First-principles data

formula; symmetry; functional; maximum local magnetic moment [μ_B]; saturation magnetisation μ_0M_s [T]; min(E_non-FM) − E_FM [meV per magnetic atom]
MnSn(PO4)2; P2_1/m, monoclinic; DFT-HSE06; 4.17; 0.00; -3